{"formula": "ordered AlSb0.25As0.75", "sg": "Amm2, #38", "xc": "r²SCAN+D4", "atomic volume [Å3/atom]": 24.2}